First-principles data

DFT-r2SCAN gives Cd6S2Se3Te (10-10) (space group No. 157) (d_slab = 6.4 Å) a surface energy of 0.38 J/m². DFT-r2SCAN predicts that LiSbS (010) (space group No. 11) (d_slab = 15.2 Å) (remark: doubtful: the cells may differ in a second way, such as a distortion that only some of them made, so their differences needn't come from the stated change) has a surface energy of 0.46 J/m². DFT (LDA) predicts that the (100) face of FePt2Ni intermetallic (space group No. 119) (d_slab = 7.4 Å) (remark: doubtful: it includes the strain energy of another functional's geometry) has a surface energy of 2.54 J/m². PBEsol+D3 gives ordered InAs0.4Sb0.6 (010) (space group No. 44) (d_slab = 11.2 Å) (remark: doubtful: it includes the strain energy of another functional's geometry) a surface energy of 0.60 J/m². sX-LDA predicts that the (100) face of potassium tin hydride (KSnH) (space group No. 40) (d_slab = 7.0 Å) (remark: doubtful: it includes the strain energy of another functional's geometry) has a surface energy of 0.29 J/m². DFT (LDA) gives the (100) face of TaAu5 intermetallic (space group No. 12) (d_slab = 6.0 Å) (remark: doubtful: it includes the strain energy of another functional's geometry) a surface energy of 1.52 J/m². DFT-PBEsol predicts that the (100) face of CaMgGa3 intermetallic (space group No. 119) (d_slab = 4.2 Å) has a surface energy of 0.88 J/m². DFT-HSE06 predicts that the (110) surface of Co2CuAl3 (space group P4/mmm) (10.0 Å film) (remark: doubtful: it includes the strain energy of another functional's geometry) has a surface energy of 1.26 J/m². DFT-PBEsol gives the (10-11) face of aluminum tin oxide (AlSnO3) (space group No. 162) (d_slab = 10.8 Å) a surface energy of 1.44 J/m². DFT-HSE06 predicts that the (11-20) face of cesium potassium zinc arsenide (CsKZn2As2) (space group No. 164) (d_slab = 10.5 Å) has a surface energy of 0.38 J/m². SCAN gives ordered Sc0.5Al0.5N (11-20) (space group No. 156) (d_slab = 8.3 Å) (remark: doubtful: it includes the strain energy of another functional's geometry) a surface energy of 1.61 J/m². MACE-MPA-0 (machine-learned potential) predicts that ordered Hf0.5Ti1.5Mn (101) (space group No. 123) (d_slab = 5.7 Å) has a surface energy of 1.97 J/m².